crystal & case & method & remark & maximum possible log10 k∞ at 200 °C, k∞ in s⁻¹ & maximum possible log10 k∞ at 300 °C, k∞ in s⁻¹ & maximum possible log10 k∞ at 400 °C, k∞ in s⁻¹ \\
\hline
gas-phase reaction Pt(PMe3)3 → Pt(PMe3)2 + PMe3 & - & a collision-limit estimate on r2SCAN-D4//PBE0-D3(BJ) & not checked against measurements & 6.5 & 8.6 & 10.0 \\
gas-phase reaction TaF4(NEtMe) → TaF4 + NEtMe & - & a collision-limit estimate on r2SCAN-D4//PBE0-D3(BJ) & not checked against measurements & -18.1 & -11.5 & -6.9 \\
gas-phase reaction Ru(tfac)2 → Ru(tfac) + tfac & tfac: trifluoroacetylacetonato & a collision-limit estimate on PBE0-D3(BJ) & not checked against measurements; a ground state's spin is unsure & -27.6 & -19.0 & -13.0 \\
gas-phase reaction [Re(CO)5]2 → 2 Re(CO)5 & - & a collision-limit estimate on ωB97M-V//PBE0-D3(BJ) & not checked against measurements; the dimer is a loose pair & -6.5 & -1.7 & 1.7 \\
gas-phase reaction BiH2(OEt) → BiH2 + OEt & - & a collision-limit estimate on r2SCAN-D4//PBE0-D3(BJ) & not checked against measurements & -4.6 & -0.5 & 2.4 \\
gas-phase reaction [BeBr2]2 → 2 BeBr2 & - & a collision-limit estimate on r2SCAN-D4//PBE0-D3(BJ) & not checked against measurements & 6.2 & 8.1 & 9.5 \\
gas-phase reaction GeCl3Br → GeCl2Br + Cl & - & a collision-limit estimate on PBE0-D3(BJ) & not checked against measurements & -21.7 & -14.9 & -10.1 \\
gas-phase reaction GeMe3(OPh) → GeMe3 + OPh & - & a collision-limit estimate on ωB97M(2)//PBE0-D3(BJ) & not checked against measurements & -17.9 & -11.4 & -6.8 \\
gas-phase reaction Sn(dmamp)2 → Sn(dmamp) + dmamp & dmamp: 1-dimethylamino-2-methyl-2-propoxo & a collision-limit estimate on ωB97M(2)//PBE0-D3(BJ) & not checked against measurements & -22.7 & -14.9 & -9.4 \\
gas-phase reaction GaCl2(NH2) → GaCl(NH2) + Cl & - & a collision-limit estimate on PBE0-D3(BJ) & not checked against measurements & -28.8 & -20.8 & -15.2 \\
gas-phase reaction WOCl4(OH2) → WOCl4 + H2O & - & a collision-limit estimate on CCSD(T)//PBE0-D3(BJ) & not checked against measurements & 10.1 & 11.2 & 11.9 \\
gas-phase reaction MoO2(NMe2)2 → MoO2(NMe2) + NMe2 & - & a collision-limit estimate on CCSD(T)//PBE0-D3(BJ) & not checked against measurements & -16.1 & -9.8 & -5.3 \\
the gas-phase reaction Rh(Me-amd)(cod) → Rh(cod) + Me-amd & Me-amd: N,N'-dimethylacetamidinato, cod: 1,5-cyclooctadiene & a collision-limit estimate on PBE0-D3(BJ) & not checked against measurements & -19.4 & -12.4 & -7.4 \\
gas-phase reaction In(NMe2)(OiPr)2 → In(OiPr)2 + NMe2 & - & a collision-limit estimate on CCSD(T)//PBE0-D3(BJ) & not checked against measurements & -6.6 & -2.0 & 1.1 \\
gas-phase reaction Ta(CF3)F4 → Ta(CF3)F3 + F & - & a collision-limit estimate on ωB97M-V//PBE0-D3(BJ) & not checked against measurements & -45.1 & -34.2 & -26.5 \\
gas-phase reaction HfCpH3 → HfCpH2 + H & - & a collision-limit estimate on PBE0-D3(BJ) & not checked against measurements & -17.2 & -11.0 & -6.7 \\
the gas-phase reaction SnCl → Sn + Cl & - & a collision-limit estimate on ωB97M-V//PBE0-D3(BJ) & not checked against measurements; spin-orbit coupling is treated only roughly & -26.2 & -19.2 & -14.3 \\
gas-phase reaction ZrCl(NMe2)3 → ZrCl(NMe2)2 + NMe2 & - & a collision-limit estimate on r2SCAN-D4//PBE0-D3(BJ) & not checked against measurements & -18.8 & -12.0 & -7.3 \\
the gas-phase reaction SnHEt3 → SnHEt2 + Et & - & a collision-limit estimate on PBE0-D3(BJ) & not checked against measurements & -8.5 & -3.5 & 0.0 \\
gas-phase reaction GeCl3(NEtMe) → GeCl3 + NEtMe & - & a collision-limit estimate on CCSD(T)//PBE0-D3(BJ) & not checked against measurements & -14.8 & -8.8 & -4.5 \\
the gas-phase reaction SiH2F2 → SiH2F + F & - & a collision-limit estimate on CCSD(T)//PBE0-D3(BJ) & not checked against measurements & -55.7 & -42.9 & -33.9 \\
the gas-phase reaction Rh(acac)(cod) → Rh(cod) + acac & acac: acetylacetonato, cod: 1,5-cyclooctadiene & a collision-limit estimate on r2SCAN-D4//PBE0-D3(BJ) & not checked against measurements & -25.7 & -17.4 & -11.6 \\
the gas-phase reaction SiCl3(NEt2) → SiCl3 + NEt2 & - & a collision-limit estimate on PBE0-D3(BJ) & not checked against measurements & -22.4 & -15.1 & -9.9 \\
gas-phase reaction ZrBr2 → ZrBr + Br & - & a collision-limit estimate on PBE0-D3(BJ) & not checked against measurements; a ground state's spin is unsure; spin-orbit coupling is treated only roughly & -33.7 & -25.1 & -19.0 \\
gas-phase reaction Fe(CO)4(OH2) → Fe(CO)3(OH2) + CO & - & a collision-limit estimate on ωB97M-V//PBE0-D3(BJ) & not checked against measurements; unsure, as CCSD(T) disagrees; a ground state's spin is unsure & 10.3 & 11.9 & 13.0 \\
gas-phase reaction SnMeF3 → SnMeF2 + F & - & a collision-limit estimate on PBE0-D3(BJ) & not checked against measurements & -33.2 & -24.3 & -18.1 \\
gas-phase reaction SeMe(NEt2) → SeMe + NEt2 & - & a collision-limit estimate on r2SCAN-D4//PBE0-D3(BJ) & not checked against measurements & -0.2 & 3.1 & 5.5 \\
the gas-phase reaction TaCl5(PH3) → TaCl5 + PH3 & - & a collision-limit estimate on CCSD(T)//PBE0-D3(BJ) & not checked against measurements & 10.8 & 11.9 & 12.7 \\
the gas-phase reaction AlH2Br → AlHBr + H & - & a collision-limit estimate on ωB97M(2)//PBE0-D3(BJ) & not checked against measurements & -21.8 & -15.0 & -10.3 \\
gas-phase reaction Ge(OiPr)4 → Ge(OiPr)3 + OiPr & - & a collision-limit estimate on PBE0-D3(BJ) & not checked against measurements & -19.8 & -12.6 & -7.6 \\
gas-phase reaction Ga(tBu)3 → Ga(tBu)2 + tBu & - & a collision-limit estimate on r2SCAN-D4//PBE0-D3(BJ) & not checked against measurements & -2.2 & 1.8 & 4.7 \\
the gas-phase reaction BMe2(Me-amd) → BMe(Me-amd) + Me & Me-amd: N,N'-dimethylacetamidinato & a collision-limit estimate on PBE0-D3(BJ) & not checked against measurements & -17.1 & -10.8 & -6.4 \\